Relaxed structures from a DFT study of the gas-phase abstraction Ga(C2H5)3 + CH3 → Ga(C2H4)(C2H5)2 + CH4

They can include metastable forms and fragments. Learned potentials proposed many of the starting structures.

The reactants' complex (7 C, 1 Ga and 18 H atoms, doublet), relaxed in ωB97X-D3(BJ):
26
pbc="F F F"
Ga -0.192 -0.141 0.301
C 0.284 -2.029 -0.086
H -0.446 -2.662 0.453
H 0.11 -2.241 -1.156
C 1.711 -2.414 0.319
H 1.887 -2.24 1.393
H 1.943 -3.475 0.117
H 2.465 -1.814 -0.22
C -1.951 0.564 -0.294
H -1.843 1.623 -0.586
H -2.609 0.579 0.596
C -2.606 -0.246 -1.417
H -3.593 0.15 -1.712
H -2.752 -1.299 -1.123
H -1.982 -0.261 -2.328
C 0.862 0.873 1.643
H 1.939 0.767 1.421
H 0.72 0.365 2.615
C 0.474 2.351 1.761
H 0.627 2.891 0.81
H -0.592 2.469 2.017
H 1.057 2.887 2.53
C 1.081 0.796 -1.701
H 0.353 0.479 -2.451
H 1.98 0.194 -1.546
H 1.07 1.833 -1.356
